Calculated properties

GFN1-xTB (tight binding) gives Sn2GeSi5 in Cm (uniaxial strain ε = +2% along [100]) a volume of 24 Å³ per atom.
vdW-DF-cx predicts that potassium lanthanum ruthenium selenide (KLaRu2Se6) in P4/mmm (remark: doubtful) has a net moment of 0.2 μB per atom.